Simulation summary

nickel(II) sulfide (P42/mmc, no. 131) (in the unit cell of PtS) was studied in DFT (LDA), where its total magnetic moment per atom equals 0.00 Bohr magnetons per atom. WReSe4 (P-6m2, no. 187) was studied in PBE+D3(BJ), where its total magnetic moment per atom equals 0.07 Bohr magnetons per atom. Within optB88-vdW, L10 MnGa (P4/mmm) is found to have a total magnetic moment per atom of 1.25 Bohr magnetons per atom. NbZrTi2O8 (I-4m2, no. 119) was studied in DFT-PBEsol, where its total magnetic moment per atom equals 0.06 Bohr magnetons per atom. vanadium monotelluride (Cmcm, no. 63) was studied in DFT-r2SCAN, where its total magnetic moment per atom equals 0.00 Bohr magnetons per atom. MnFePd6 (P4/mmm) (on the lattice of MnFeNi6) was studied in WC, where its total magnetic moment per atom equals 0.98 Bohr magnetons per atom. Within rSCAN, lead iron tantalate (Pmm2, no. 25) ((010) in-plane biaxial strain of -1%) (remark: not the ground state) is found to have a total magnetic moment per atom of 0.48 Bohr magnetons per atom. Within PBE+U, Co2GaO4 (I41/amd, no. 141) is found to have a total magnetic moment per atom of 0.00 Bohr magnetons per atom. FeIr2Sn7 (Fmm2, no. 42) was studied in DFT-PBE, where its total magnetic moment per atom equals 0.00 Bohr magnetons per atom. NaGdO2 (I41/amd, no. 141) ((001) in-plane biaxial strain of +1%) was studied in DFT-PBE, where its total magnetic moment per atom equals 1.75 Bohr magnetons per atom. Within DFT-r2SCAN, cubic strontium manganite (remark: not the ground state) is found to have a total magnetic moment per atom of 0.61 Bohr magnetons per atom. BaMn2As2 (I4/mmm) was studied in revTPSS, where its total magnetic moment per atom equals 0.00 Bohr magnetons per atom. KMnGeO4 (P21, no. 4) was studied in PBE+U, where its total magnetic moment per atom equals 0.00 Bohr magnetons per atom. Within r2SCAN+rVV10, lanthanum gadolinium oxide (P3m1, no. 156) ((0001) in-plane biaxial strain of +2%) is found to have a total magnetic moment per atom of 1.40 Bohr magnetons per atom. Within RPBE+U, Mn2PCl (P3m1, no. 156) (↑↓↑↓ spin stacking of (11-20) planes) is found to have a total magnetic moment per atom of 0.00 Bohr magnetons per atom. CoMo (Pm-3m, no. 221) (in the unit cell of WMo) was studied in AM05, where its total magnetic moment per atom equals 1.12 Bohr magnetons per atom.